Computed values

formula  symmetry  method  remark  result
Cu3GaY2  Fmmm  DFT-r2SCAN  -  ΔHf -0.37 eV per atom
Pm-3m YZn(111) on Fm-3m SrS(100)  -  r2SCAN+rVV10 with HSE06 band edges  this method failed a lab check: a barrier's change between two metals on one substrate  φBn 0.267 eV; φBp 3.15 eV
BaCl2(101)/PbCl2(101) stack, lattice match 3  -  r2SCAN+rVV10 with HSE06 band edges  -  valence band offset of BaCl2 with respect to PbCl2 -0.248 eV; conduction band offset of BaCl2 with respect to PbCl2 1.74 eV
CaCN2(01-12)/Bi2O2Se(101) stack  -  r2SCAN+rVV10 with HSE06 band edges  -  valence band offset of CaCN2 with respect to Bi2O2Se -0.562 eV; conduction band offset of CaCN2 with respect to Bi2O2Se 3.34 eV
AlRh4Ti  P4/mmm  DFT-r2SCAN  -  net spin moment 0.00 Bohr magnetons per atom
BeGe2Ti6  P-62m  DFT-r2SCAN  -  net spin moment 0.00 Bohr magnetons per atom
film of CaSe(100) on FeAs2(101)  -  r2SCAN+rVV10  -  ideal work of separation (W_sep) 0.684 J/m2; shortest interatomic distance across the interface 2.84 Å; interfacial dipole energy -1.18 eV
Ta3N  C2221  DFT-r2SCAN  -  ΔHf -0.75 eV per atom